Within HSE06, a Co dopant on an Al site in rhombohedral AlLaO3 (space group R-3c) (most stable configuration of each charge state) (remark: rough, as the host's stress is far from linear; a doubtful electronic state; not checked against measurements) is found to have a shift per unit pressure of the (+1/0) defect level measured from the valence band edge, E_T − E_V of 3 meV/GPa and a pressure dependence of the (+1/0) level depth below E_C, d(E_C − E_T)/dP of -12 meV/GPa.